Computed values

Mn0.75Co0.25Sn2 (I4/mcm, no. 140), disordered solid solution / r2SCAN / average Mn–Mn nearest-neighbor distance 2.77 Å / mean nearest-neighbour Mn–Co distance 2.67 Å / mean nearest-neighbour Mn–Sn distance 2.86 Å / average Co–Co nearest-neighbor distance 2.94 Å / mean nearest-neighbour Co–Sn distance 2.82 Å
LaV0.5Pd0.5O3 (Pnma, no. 62), disordered solid solution / r2SCAN+U / mean nearest-neighbour V–O distance 1.90 Å / mean nearest-neighbour Pd–O distance 2.06 Å
Ni2Hf0.25Ta0.75Al (Fm-3m, no. 225), disordered solid solution / r2SCAN / mean nearest-neighbour Ni–Hf distance 2.65 Å / mean nearest-neighbour Ni–Ta distance 2.56 Å
Y2O2.812Se0.188 (Ia-3, no. 206), disordered solid solution / r2SCAN / mean nearest-neighbour Y–O distance 2.31 Å / mean nearest-neighbour Y–Se distance 2.64 Å
Cr0.25Ti0.75B2 (P6/mmm, no. 191), disordered solid solution / r2SCAN / mean nearest-neighbour Cr–B distance 2.35 Å / mean nearest-neighbour Ti–B distance 2.36 Å
LaV0.875Y0.125O3 (P21/c), random alloy / r2SCAN+U / mean nearest-neighbour V–O distance 2.03 Å / mean nearest-neighbour Y–O distance 2.19 Å
LuNb0.9Ta0.1O4 (C2/c, no. 15), disordered solid solution / r2SCAN / mean nearest-neighbour Nb–O distance 1.89 Å / mean nearest-neighbour Ta–O distance 1.89 Å
ZnSn0.375Ge0.625P2 (I-42d, no. 122), disordered solid solution / r2SCAN / mean nearest-neighbour Sn–P distance 2.50 Å / mean nearest-neighbour Ge–P distance 2.35 Å
HfMn0.5Al1.5 (P63/mmc, no. 194), disordered solid solution / r2SCAN / mean nearest-neighbour Hf–Mn distance 3.06 Å / mean nearest-neighbour Hf–Al distance 3.06 Å / average Mn–Mn nearest-neighbor distance 2.52 Å / mean nearest-neighbour Mn–Al distance 2.60 Å / average Al–Al nearest-neighbor distance 2.66 Å
Ni0.5Fe0.5Ta2O6 (P42/mnm, no. 136), disordered solid solution / r2SCAN+U / mean nearest-neighbour Ni–O distance 2.09 Å / mean nearest-neighbour Fe–O distance 2.14 Å
SrON (I4/mmm, no. 139), disordered solid solution / r2SCAN / average O–O nearest-neighbor distance 1.50 Å / mean nearest-neighbour O–N distance 1.42 Å / average N–N nearest-neighbor distance 1.19 Å
CaRu0.75Rh0.25O3 (Pnma, no. 62), disordered solid solution / r2SCAN / mean nearest-neighbour Ru–O distance 1.98 Å / mean nearest-neighbour Rh–O distance 2.04 Å
Ga0.35In0.65TaO4 (P2/c), random alloy / r2SCAN / mean nearest-neighbour Ga–O distance 2.02 Å / mean nearest-neighbour In–O distance 2.16 Å
Ge0.738Si0.262O2 (P42/mnm, no. 136), disordered solid solution / r2SCAN / mean nearest-neighbour Ge–O distance 1.88 Å / mean nearest-neighbour Si–O distance 1.80 Å
Fe1.5Rh0.5O3 (R-3c, no. 167), disordered solid solution / r2SCAN+U / mean nearest-neighbour Fe–O distance 2.04 Å / mean nearest-neighbour Rh–O distance 2.04 Å
Ni0.917Mg0.083Ta2O6 (P42/mnm, no. 136), disordered solid solution / r2SCAN+U / mean nearest-neighbour Ni–O distance 2.09 Å / mean nearest-neighbour Mg–O distance 2.09 Å
Ca4Bi0.467As1.533O (I4/mmm, no. 139), disordered solid solution / r2SCAN+rVV10 / mean nearest-neighbour Ca–Bi distance 3.26 Å / mean nearest-neighbour Ca–As distance 3.16 Å
Mo0.75Mn0.25O2 (P42/mnm, no. 136), disordered solid solution / r2SCAN+U / mean nearest-neighbour Mo–O distance 2.01 Å / mean nearest-neighbour Mn–O distance 2.06 Å
Lu2Ru0.75Ti1.25O7 (Fd-3m, no. 227), disordered solid solution / r2SCAN / mean nearest-neighbour Ru–O distance 1.99 Å / mean nearest-neighbour Ti–O distance 1.95 Å
Al3.778In0.222C3 (R-3m, no. 166), disordered solid solution / r2SCAN / mean nearest-neighbour Al–C distance 2.07 Å / mean nearest-neighbour In–C distance 2.23 Å
ScV0.25P0.75O4 (I41/amd, no. 141), disordered solid solution / r2SCAN / mean nearest-neighbour V–O distance 1.69 Å / mean nearest-neighbour P–O distance 1.54 Å
SrMg2SbAs (P-3m1, no. 164), disordered solid solution / r2SCAN+rVV10 / mean nearest-neighbour Mg–Sb distance 2.84 Å / mean nearest-neighbour Mg–As distance 2.71 Å
Zr0.5Hf0.5CuSi2 (P4/nmm, no. 129), disordered solid solution / r2SCAN / mean nearest-neighbour Zr–Cu distance 3.02 Å / mean nearest-neighbour Zr–Si distance 2.78 Å / mean nearest-neighbour Hf–Cu distance 3.01 Å / mean nearest-neighbour Hf–Si distance 2.77 Å
Hf0.733Zr0.267N (Fm-3m), random alloy / r2SCAN / mean nearest-neighbour Hf–N distance 2.26 Å / mean nearest-neighbour Zr–N distance 2.30 Å
CdSnAs1.8P0.2 (I-42d, no. 122), disordered solid solution / r2SCAN+rVV10 / mean nearest-neighbour Cd–As distance 2.64 Å / mean nearest-neighbour Cd–P distance 2.57 Å / mean nearest-neighbour Sn–As distance 2.61 Å / mean nearest-neighbour Sn–P distance 2.54 Å
V0.5Cr1.5WO6 (P42/mnm, no. 136), disordered solid solution / r2SCAN+U / mean nearest-neighbour V–O distance 2.00 Å / mean nearest-neighbour Cr–O distance 1.98 Å
Cu0.254Al0.746 (Fm-3m), random alloy / r2SCAN / average Cu–Cu nearest-neighbor distance 2.76 Å / mean nearest-neighbour Cu–Al distance 2.70 Å / average Al–Al nearest-neighbor distance 2.78 Å
Al1.875Dy0.125O3 (R-3c, no. 167), disordered solid solution / r2SCAN / mean nearest-neighbour Al–O distance 1.93 Å / mean nearest-neighbour Dy–O distance 2.21 Å
AgIn0.75Bi0.25Se2 (R-3m, no. 166), disordered solid solution / r2SCAN / mean nearest-neighbour In–Se distance 2.80 Å / mean nearest-neighbour Bi–Se distance 2.93 Å
Lu0.5Sc0.5Ag4 (I4/m), random alloy / r2SCAN / mean nearest-neighbour Lu–Ag distance 2.97 Å / mean nearest-neighbour Sc–Ag distance 2.94 Å
Al0.625Mo0.375N (P63mc, no. 186), disordered solid solution / r2SCAN / mean nearest-neighbour Al–N distance 1.90 Å / mean nearest-neighbour Mo–N distance 2.08 Å
Ta2V0.25Mg0.75O6 (P42/mnm), random alloy / r2SCAN+U / mean nearest-neighbour V–O distance 2.12 Å / mean nearest-neighbour Mg–O distance 2.10 Å